DFT results

crystal & method & remark & result \\
\hline
Nd2O2S(0001) on Ta3N5(001) & r²SCAN+rVV10 & - & work per unit area to separate the interface into two free surfaces 1.68 J/m²; minimum distance across the interface d_min 2.02 Å; interfacial dipole energy -0.0992 eV \\
ZnSb(100) on Si(110) & r²SCAN+rVV10 & - & work per unit area to separate the interface into two free surfaces 1.56 J/m²; minimum distance across the interface d_min 2.34 Å; interfacial dipole energy -0.532 eV \\
Fm-3m Au(111) on P63/mmc WSe2(0001) & r²SCAN+rVV10 & this method failed a lab check: work of separation & work per unit area to separate the interface into two free surfaces 0.649 J/m² \\
Al(111) on MgMoN2(10-14), coincidence cell 2 & r²SCAN+rVV10 & this method failed a lab check: work of separation & work per unit area to separate the interface into two free surfaces 2.97 J/m² \\
PbS(110) on polar orthorhombic ZrO2(110) & r²SCAN+rVV10 & - & work per unit area to separate the interface into two free surfaces 0.888 J/m²; minimum distance across the interface d_min 2.32 Å; interfacial dipole energy 0.500 eV \\
Sn(100) on top of rock salt-structured NaCl(001) & r²SCAN+rVV10 & this method failed a lab check: a work of adhesion's change between two substrates & reversible work per unit area to separate the interface into two free surfaces 0.260 J/m²; metal–substrate work of adhesion Wa (not exceeding 2σ_metal) 0.256 J/m²; wetting angle 125 deg \\
C2/m NbAs2(001) on P31c Si3N4(10-10) & r²SCAN+rVV10 & this method failed a lab check: work of separation & work per unit area to separate the interface into two free surfaces 2.39 J/m² \\
SmRh(100) on FePt(001) & r²SCAN+rVV10 & - & work per unit area to separate the interface into two free surfaces 4.28 J/m²; minimum distance across the interface d_min 2.37 Å; work function difference (SmRh minus FePt) -0.378 eV \\